First-principles data

Formula; Symmetry; System; Functional; Remark; Result
cubic Cs2TlNiF6 (cesium thallium nickel fluoride); Fm-3m; under 5 GPa; LDA; -; "N(E) within ~0.2 eV of EF 0.183 states/eV per atom; spin polarisation near the Fermi level 99.96 %; maximum local spin moment 0.938 μ_B"
hexagonal Au2AgSn intermetallic; P-6m2; (0001) biaxial strain, ε = -0.8%; GGA-PBEsol; -; "N(E) within ~0.2 eV of EF 0.464 states/eV per atom; ⟨vF⟩ 8.420 10⁵ m/s; strain energy per atom 0.588 meV per atom; mean in-plane normal stress in the tension-positive convention -0.334 GPa"
Pb2CoN2; I4/mmm; -; GGA-PBEsol; not the ground state; "N(E) within ~0.2 eV of EF 0.712 states/eV per atom; spin polarisation near the Fermi level -37.43 %; maximum local spin moment 1.686 μ_B"
Hf3TiN2; Amm2; -; GGA-PBEsol; -; N(E) within ~0.2 eV of EF 0.438 states/eV per atom
rhombohedral AlBSb2; R3m; under 3 GPa; GGA-PBE; -; N(E) within ~0.2 eV of EF 0.086 states/eV per atom
Ta3NbRu4; I4/mmm; +3.6% uniaxial strain along [001], other dimensions held; GGA-PBE; -; "N(E) within ~0.2 eV of EF 0.871 states/eV per atom; uniaxial stress σ (positive in tension) 11.06 GPa"
cubic Fe4Co3Pd intermetallic; Im-3m; [111] axis strained uniaxially by -1.5%; LDA; -; "N(E) within ~0.2 eV of EF 1.204 states/eV per atom; spin polarisation near the Fermi level -74.85 %; maximum local spin moment 2.622 μ_B; strain energy per atom 2.749 meV per atom; uniaxial stress σ (positive in tension) -5.511 GPa"
TaSnS4; -; sheet; GGA-PBEsol; -; N(E) within ~0.2 eV of EF 0.414 states/eV per atom
rhombohedral Ni3Cu3Al2 intermetallic; R-3m; constrained to the Ni3Cu3Sn2 lattice; GGA-PBE; -; N(E) within ~0.2 eV of EF 0.587 states/eV per atom
rhombohedral CoAuSi2As2; R3m; -; GGA-PBEsol; -; N(E) within ~0.2 eV of EF 0.588 states/eV per atom
monoclinic Bi4SbO4I; C2/m; -; r²SCAN; -; N(E) within ~0.2 eV of EF 0.034 states/eV per atom
AgNiCu2; R-3m; on the lattice of CoNiCu2; GGA-PBE; -; "N(E) within ~0.2 eV of EF 0.461 states/eV per atom; ⟨vF⟩ 5.999 10⁵ m/s"
hexagonal Cd4As2Se; P-6m2; -; r²SCAN; -; N(E) within ~0.2 eV of EF 0.067 states/eV per atom
Pt3Se4Te2; -; two-dimensional structure, both in-plane lattice constants changed by -1%; GGA-PBE; -; N(E) within ~0.2 eV of EF 0.258 states/eV per atom
trigonal ordered ReS1.5Se0.5; P3m1; -; LDA (VWN); -; N(E) within ~0.2 eV of EF 0.749 states/eV per atom
hexagonal Ti3P2S3; P-62m; (0001) biaxial strain, ε = -1%; r²SCAN; -; N(E) within ~0.2 eV of EF 0.212 states/eV per atom
trigonal ScVS2Se2; P3m1; -; PBE+D3(BJ); -; "N(E) within ~0.2 eV of EF 0.373 states/eV per atom; spin polarisation near the Fermi level -10.22 %; maximum local spin moment 0.778 μ_B"
monoclinic Ru2Rh intermetallic; C2/c; [001] axis strained uniaxially by -1.2%; r²SCAN; -; "N(E) within ~0.2 eV of EF 0.849 states/eV per atom; strain energy per atom 2.705 meV per atom; uniaxial stress σ (positive in tension) -5.026 GPa"
monoclinic ordered SrGa1.5Al2.5; P2; [001] axis strained uniaxially by -2.4%; TPSS; -; N(E) within ~0.2 eV of EF 0.222 states/eV per atom
trigonal NiAl2 intermetallic; P-3m1; -; optB88-vdW; -; N(E) within ~0.2 eV of EF 0.410 states/eV per atom
BiI2; I4/mmm; -; LDA; -; "N(E) within ~0.2 eV of EF 0.584 states/eV per atom; ⟨vF⟩ 5.344 10⁵ m/s"
hexagonal zirconium(III) nitride (ZrN); P63/mmc; [0001] axis strained uniaxially by -0.5%; PBEsol+SOC; -; "N(E) within ~0.2 eV of EF 0.362 states/eV per atom; ⟨vF⟩ 4.651 10⁵ m/s"
tetragonal Ni3Ag4 intermetallic; I4/mmm; constrained to the Ni3Cu4 lattice; vdW-DF-C09; -; "N(E) within ~0.2 eV of EF 0.744 states/eV per atom; spin polarisation near the Fermi level -40.99 %; maximum local spin moment 0.322 μ_B"
hexagonal AuAg3 intermetallic; P-6m2; -; LAK; -; "N(E) within ~0.2 eV of EF 0.253 states/eV per atom; ⟨vF⟩ 13.88 10⁵ m/s"
hexagonal PdIn3 intermetallic; P63/mmc; -; GGA-PBE; doubtful; N(E) within ~0.2 eV of EF 0.456 states/eV per atom
Hg2Sb2Te5; P-3m1; -; LDA; doubtful; N(E) within ~0.2 eV of EF 0.252 states/eV per atom
tetragonal BaCo2Bi2O (barium cobalt bismuth oxide); P4/mmm; -; LAK; -; "N(E) within ~0.2 eV of EF 0.479 states/eV per atom; spin polarisation near the Fermi level -17.47 %; maximum local spin moment 2.151 μ_B"
β′-AgZn; Pm-3m; -; GGA-PBE; -; "N(E) within ~0.2 eV of EF 0.253 states/eV per atom; ⟨vF⟩ 14.44 10⁵ m/s"
orthorhombic Re3Ga intermetallic; Cmcm; under 6 GPa; GGA-PBE; -; N(E) within ~0.2 eV of EF 0.565 states/eV per atom
trigonal ZrSi3C2Ge2; P3m1; -; rev-vdW-DF2; -; N(E) within ~0.2 eV of EF 0.370 states/eV per atom
tetragonal MgFeO2 (magnesium iron oxide); P4/mmm; -; GGA-PBEsol; -; "N(E) within ~0.2 eV of EF 0.450 states/eV per atom; ⟨vF⟩ 3.894 10⁵ m/s; spin polarisation near the Fermi level -59.04 %; maximum local spin moment 2.461 μ_B"
hexagonal Ta2NbC3 (tantalum niobium carbide); P-62m; -; r²SCAN; -; N(E) within ~0.2 eV of EF 0.550 states/eV per atom